Computed values

r2SCAN meta-GGA run on gallium-III, (110) face, 10.0 Å thick film (remark: doubtful) finished: electronic density of states near the Fermi level (within about 0.2 eV) = 0.514 states/eV per atom
HSE06 hybrid DFT run on MgSc2Ir (space group P4/mmm) (remark: doubtful) finished: ⟨vF⟩ = 5.392 10⁵ m/s
DFT (PBEsol) run on lonsdaleite silicon, (101̄1) face, H-terminated 10.3 Å slab finished: surface energy γ relative to the bulk crystal and gas-phase H₂ = 0.324 J m-2
SG4 run on pyrite-type lead dioxide, (110) face, 5.7 Å thick film finished: CBM depth below vacuum = 6.25 eV
r2SCAN+D3(BJ) run on AgC4N3 (space group Cm), Mg substituting for Ag, 1 in 4 (remark: doubtful) finished: net magnetic moment of the simulation cell (spin only) = 0.332 μB, maximum local spin moment = 0.050 μB
HSE06 hybrid DFT run on SrScSn (space group P4/nmm), (100) face, 11.9 Å thick film finished: computed bandgap energy = 0.00 eV
DFT-LDA run on Ba2Ir3AgSn4 (space group C222) finished: electronic density of states near the Fermi level (within about 0.4 eV) = 0.695 states/eV per atom
r2SCAN+SOC run on AgAl3 (space group P4/nmm), (110) surface, 6.1 Å film finished: electronic density of states near the Fermi level (within about 0.2 eV) = 0.406 states/eV per atom
r2SCAN meta-GGA run on Sr₂Pt₃Sn (space group R3̄m) finished: a-axis length = 5.796 Å, lattice parameter c = 13.24 Å
HISS run on Ra₂SrPo₃ (space group P3̄m1) finished: computed lowest direct bandgap = 2.556 eV, hole conductivity effective mass (directional harmonic mean) = 0.349 m0
DFT (PBEsol) run on NaCaCoH₆ (space group F4̄3m), point defect V(Ca)⁰, 36-atom supercell, elemental reference states finished: ΔEf = 7.02 eV
r2SCAN meta-GGA run on GeSi5 (space group P2/c), (001) surface, 4.1 Å film, hydrogen-capped finished: CBM depth below vacuum = 2.95 eV
r2SCAN meta-GGA run on CrMn₂Co (space group P4/mmm), point defect Cr(Co)⁰, simulation box of 32 atoms (remark: doubtful) finished: electronic density of states near the Fermi level (within about 0.4 eV) = 0.359 states/eV per atom, spin polarization near EF = 66.13 %, net magnetic moment of the simulation cell (spin only) = 43.05 μB, maximum local spin moment = 3.386 μB
r2SCAN meta-GGA run on Ba₄AgGe (space group C2/c) finished: a-axis length = 10.82 Å, lattice constant b = 15.25 Å, lattice parameter c = 8.028 Å, ρ_calc = 4.644 g/cc, ⟨dNN⟩ = 3.413 Å, ∠(a, c) of the conventional cell = 128.0 degrees
PET-OMat-S (machine-learned potential) run on CoPd₂ (space group Immm) finished: formation enthalpy = 0.03 eV atom⁻¹
HSE06 hybrid DFT run on Zn3GaO4 (space group I-42m), Co substituting for Ga, 1 in 4 finished: substitution energy = -0.89 eV
DFT (PBEsol) run on InGa₄P₂Sb₃ (space group R3m), point defect Pᵢ⁰, simulation box of 30 atoms finished: electronic density of states near the Fermi level (within about 0.4 eV) = 0.144 states/eV per atom
N12 run on CaPb₂Br₆, two-dimensional structure finished: CBM depth below vacuum = 3.63 eV
DFT (PBEsol) run on Fe5Pt4Pd (space group P2/m), (110) surface, 9.2 Å film finished: magnetization M = 1.69 Bohr magnetons per atom
DFT (PBEsol) run on Ga₅N₃S₃ (space group Pmm2) finished: formation enthalpy = -0.55 eV atom⁻¹
r2SCAN+D3(BJ)-ATM run on CdHfF₆ (space group Fm3̄m), (001) face, 8.4 Å thick film finished: E_vac − E_VBM = 10.33 eV
r2SCAN meta-GGA run on IrGa₄Al (space group I4/mcm), point defect Ag(Ir), 25% Ag-doped finished: average distance from the impurity site to the 10 nearest atoms = 2.711 Å, change in cell volume per atom = 1.474 %
DFT (PBEsol) run on BaRh2GaAs (space group I4mm), Sn substituting for Ga, 1 in 5 finished: electronic density of states near the Fermi level (within about 0.4 eV) = 0.413 states/eV per atom
HSE06 hybrid DFT run on VW (space group P4/nmm), (100) face, 9.2 Å thick film finished: computed bandgap energy = 0.00 eV
DFT-LDA run on Ca2Pt3InAl4 (space group P-4m2), Hg substituting for In, 1 in 4 finished: electronic density of states near the Fermi level (within about 0.4 eV) = 0.481 states/eV per atom
HSE12 run on Ti₆CN₂O₃ (space group C2/m), (100) face, 6.4 Å thick film (remark: doubtful: it includes the strain energy of another functional's geometry) finished: γ_surf = 1.47 J m-2
HSE06 hybrid DFT run on Zr₂Sn (space group Pnma), (001) face, 4.6 Å thick film finished: electronic density of states near the Fermi level (within about 0.2 eV) = 0.888 states/eV per atom
r2SCAN meta-GGA run on Zr₅Ru₄Ni (space group P4/mmm), (110) face, 4.5 Å thick film finished: γ_surf = 1.90 J m-2
vdW-DF-cx run on Cu₂BiO₄ (space group C2/c), point defect Sb(Bi), 1 out of 4 (remark: doubtful: it includes the strain energy of another functional's geometry) finished: substitution energy = 0.47 eV
DFT (PBEsol) run on CaMnF5 (space group C2/c), Sn substituting for Mn, 1 in 4 (remark: not the ground state) finished: net magnetic moment of the simulation cell (spin only) = 13 μB, maximum local spin moment = 3.681 μB
BEEF-vdW run on CaZr₂Ir₂ (space group Fmmm) finished: computed bandgap energy = 0.00 eV
SevenNet-0 (machine-learned potential) run on Ti₂Se (space group C2/m), (100) face, 20.6 Å thick film finished: γ_surf = 0.77 J m-2